Within r2SCAN meta-GGA, cleavage along the (0001) plane of scandium (P6₃/mmc) (interlayer spacing 2.59 Å at the cleavage plane) (remark: a lower, probably false magnetic state was set aside) is found to have a traction (at a rigid opening of 0.15 Å) of 4.58 GPa, a traction (at a rigid opening of 0.3 Å) of 7.27 GPa, a traction (at a rigid opening of 0.45 Å) of 8.62 GPa, a traction (at a rigid opening of 0.6 Å) of 9.97 GPa, a traction (at a rigid opening of 0.8 Å) of 11.2 GPa and a traction (at a rigid opening of 0.95 Å) of 11.5 GPa.
Cleavage fracture on a (100) plane decorated with Ti_Mo substitutional defects in molybdenum (Im3̄m) (titanium sheet concentration 2.52/nm², equivalent to 1 in every 4 primitive planar cells, neutral supercell, split at an interlayer distance of 1.58 Å) was studied in r2SCAN meta-GGA (remark: r2SCAN probably overstates the clean faces' magnetism), where its traction (at a rigid opening of 2.2 Å) equals 11.9 GPa.
Within r2SCAN meta-GGA, cleavage fracture on a (001) plane decorated with Cu_Mo substitutional defects in molybdenum disilicide (I4/mmm) (C11b structure, 2.44 Cu per nm² or 1 per 4 primitive cells of the plane, charge-neutral cell, cleaved between atomic planes 1.33 Å apart, Si-terminated on both sides) is found to have a traction (at a rigid opening of 0.25 Å) of 24.7 GPa, a traction (at a rigid opening of 0.45 Å) of 30.5 GPa, a traction (at a rigid opening of 0.53 Å) of 30.9 GPa, a traction (at a rigid opening of 0.65 Å) of 30.2 GPa, a traction (at a rigid opening of 0.9 Å) of 26.0 GPa and a traction (at a rigid opening of 1.4 Å) of 14.2 GPa.
Within r2SCAN meta-GGA, cleavage along the (111) plane of magnesium oxide (Fm3̄m) (cleaved between atomic layers 1.21 Å apart, one surface O-terminated and the other Mg-terminated) is found to have a traction (at a rigid opening of 0.15 Å) of 32.5 GPa, a traction (at a rigid opening of 0.3 Å) of 56.8 GPa, a traction (at a rigid opening of 0.45 Å) of 73.3 GPa, a traction (at a rigid opening of 0.6 Å) of 83.1 GPa, a traction (at a rigid opening of 0.8 Å) of 87.2 GPa and a traction (at a rigid opening of 1.05 Å) of 80.1 GPa.
Within r2SCAN meta-GGA, cleavage along the (0001) plane of niobium disilicide (P6₂22) (C40-type, cleavage between two mixed Nb–Si planes spaced 2.19 Å apart) (remark: r2SCAN probably overstates the clean faces' magnetism) is found to have a traction (at a rigid opening of 1.05 Å) of 27.0 GPa, a traction (at a rigid opening of 1.4 Å) of 17.0 GPa, a traction (at a rigid opening of 1.9 Å) of 7.10 GPa, a traction (at a rigid opening of 2.6 Å) of 2.10 GPa and a traction (at a rigid opening of 3.6 Å) of 0.54 GPa.
Decohesion at a (111) layer of interstitial hydrogen atoms in cobalt disilicide (Fm3̄m) (fluorite prototype, 2.05 H/nm² or 1 per 4 primitive cells in the plane, uncharged cell, cleavage between planes with d = 1.53 Å, Si outermost on both fracture surfaces) was studied in r2SCAN meta-GGA (remark: the guest affects this cut only indirectly), where its traction (at a rigid opening of 0.25 Å) equals 27.1 GPa, its traction (at a rigid opening of 0.45 Å) equals 30.5 GPa, its traction (at a rigid opening of 0.65 Å) equals 27.7 GPa, its traction (at a rigid opening of 0.9 Å) equals 21.8 GPa, its traction (at a rigid opening of 1.4 Å) equals 8.72 GPa and its traction (at a rigid opening of 2.2 Å) equals 1.96 GPa.
Within r2SCAN+rVV10, cleavage on the (0001) plane of MoSe2 (P63/mmc) (2H polytype, cut between atomic planes 3.24 Å apart, with Se outermost on both sides) is found to have a traction (at a rigid opening of 0.15 Å) of 0.84 GPa, a traction (at a rigid opening of 0.3 Å) of 1.33 GPa, a traction (at a rigid opening of 0.45 Å) of 1.59 GPa, a traction (at a rigid opening of 0.6 Å) of 1.68 GPa, a traction (at a rigid opening of 0.67 Å) of 1.70 GPa and a traction (at a rigid opening of 0.8 Å) of 1.66 GPa.
Cleavage along the (111) plane of Cu₃Pd (Pm3̄m) (AuCu₃-type structure, d = 2.12 Å at the cleavage plane, both halves Cu+Pd-terminated) was studied in r2SCAN meta-GGA, where its traction (at a rigid opening of 1.4 Å) equals 10.1 GPa, its traction (at a rigid opening of 1.9 Å) equals 5.46 GPa, its traction (at a rigid opening of 2.6 Å) equals 2.18 GPa and its traction (at a rigid opening of 3.6 Å) equals 0.54 GPa.
Decohesion at a (101̄0) layer of interstitial copper atoms in gallium nitride (P6₃mc) (wurtzite, 1.51 Cu atoms/nm² (1 per 4 primitive surface cells), charge-neutral supercell, cleaved across an interlayer spacing of 1.84 Å, both faces terminated by Ga and N) was studied in r2SCAN meta-GGA, where its traction (at a rigid opening of 0.25 Å) equals 27.5 GPa, its traction (at a rigid opening of 0.45 Å) equals 30.9 GPa, its traction (at a rigid opening of 0.65 Å) equals 28.4 GPa, its traction (at a rigid opening of 0.9 Å) equals 22.5 GPa, its traction (at a rigid opening of 1.4 Å) equals 11.9 GPa and its traction (at a rigid opening of 2.2 Å) equals 3.80 GPa.
Cleavage along the (100) plane of iridium monosilicide (Pnma) (structure type: MnP, cell edges: b < a < c, plane spacing at cut: 0.76 Å, termination: Si (both sides)) was studied in r2SCAN meta-GGA, where its traction (at a rigid opening of 0.15 Å) equals 24.5 GPa, its traction (at a rigid opening of 0.3 Å) equals 37.8 GPa, its traction (at a rigid opening of 0.45 Å) equals 43.4 GPa, its traction (at a rigid opening of 0.54 Å) equals 44.3 GPa, its traction (at a rigid opening of 0.6 Å) equals 43.9 GPa and its traction (at a rigid opening of 0.8 Å) equals 39.3 GPa.
Cleavage through a sheet of Nb on Ti sites in the (100) plane of TiN (Fm-3m) (2.79 Nb per nm² or 1 per 4 primitive cells of the plane, neutral cell, cut between atomic planes 2.12 Å apart, with Ti and N outermost on both sides) was studied in r2SCAN meta-GGA, where its traction (at a rigid opening of 2.2 Å) equals 2.61 GPa.